When Na2ZnGeO4 (space group No. 12) is calculated with DFT (PBE), the CBM effective mass is 0.31 m₀. We ran DFT (PBE) on SnGe2Si7 (space group P1) and found that its CBM effective mass is 0.26 m₀.